First-principles data

* Bi3OTe3(21-31) in #176: r²SCAN+rVV10 surface energy σ 0.40 J/m2